{"compound": "Cu substituting for Al at the Σ3 (111)[1-10] symmetric tilt grain boundary in RuAl with the CsCl structure", "system": "area per solute atom of 0.62 nm²", "method": "PBEsol", "remark": "not checked against measurements", "E_seg,min (from a substitutional site in bulk RuAl, negative if bound) [eV]": -0.53}